Computed values

Within PBEsol ΔSCF on r2SCAN+rVV10 geometries, a surface Hf atom (bonded to 5 O, and to F of the adsorbate; 1.0 Å below the adsorbate-free surface's top heavy atom) beside the adsorbed product of the step MoF6 → MoF5* + F* on bare monoclinic HfO2(-111) (coverage 0.76 per nm²) (remark: its lab check passed, but had no case like this; its calibration, in a metal, may not carry over; the product may have lower forms; less sure for a transition metal in a compound) is found to have a Hf 4f7/2 binding energy (referenced to the vacuum level of the adsorbate-free surface, calibrated to one measured line) of 21.77 eV.